r2SCAN with the gap of HSE06, with independent particles run on Ga4 Mg3 O9 (Cmm2) finished: film k at 193 nm = 0.33, optical constant n of the film at a wavelength of 193 nm = 1.93